First-principles data

formula; system; functional; remark; ε(0/-1) − E_VBM, a-InGa3Zn2O8 [eV]; E_CBM(a-InGa3Zn2O8) − ε(0/-1) [eV]; ε(0/-1) − E_VBM, a-HfO2 [eV]; E_CBM(a-HfO2) − ε(0/-1) [eV]
zinc on the hafnium site near the interface of a-HfO2 on a-InGa3Zn2O8; 2.5 Å from interface 2 in a-HfO2, coordinated by 6 O; HSE06 hybrid DFT; "one site in one model; a metastable level; includes a wider rearrangement of the stack; involves a charge at which the stack's own anions bond to each other; not converged with the cell's size; this method missed its lab check"; 2.38; 0.48; 2.29; 3.26